Calculations on KV$_2$F$_6$ (#123) with r2SCAN meta-GGA yield a V/N of 14.2 Å3/atom.
With r2SCAN meta-GGA, we obtain for LiFeSiO$_4$ (#74) a calculated VBM–CBM gap of 0.80 eV.
Calculations on MnVO(AsO$_4$) (#15) with r2SCAN meta-GGA yield a ρ of 4.49 g/cm³, a ΔE vs. competing phases of 122 meV/atom and a crystal binding energy relative to isolated atoms of 5.06 eV per atom.
With GGA-PBE, we obtain for LiSCN (#62) a calculated VBM–CBM gap of 3.03 eV.